{"compound": "La₃TiAl₈", "space_group": "No. 160", "method": "r2SCAN", "bulk modulus [GPa]": 74}
{"compound": "Ca₃Fe₂N₄", "space_group": "No. 44", "method": "r2SCAN", "principal EFG component V_zz at the Fe site [×10²¹ V/m²]": -9.37, "quadrupole asymmetry parameter for iron": 0.62}